DFT results

## ordered In0.8Al0.2N(010) surface (Cm), slab thickness = 3.4 Å
DFT (PBEsol) results
remark: doubtful: the cells may differ in a second way, such as a distortion that only some of them made, so their differences needn't come from the stated change
ionization potential (IP): 5.17 eV

## Nb2WGe2 (P4/mbm)
DFT (LDA) results
E_f: -0.26 eV per atom